DFT results

We ran r2SCAN on HSE06 geometries on the Vac_C-Si_C associate in 4H-SiC (4H structure, complex on a C k-site and a second C k-site, net charge -1, spin state S = 1/2, approximate point group C1) and found that its sum of C atomic spin populations is 0.28 electrons and its sum of Si atomic spin populations is 0.72 electrons.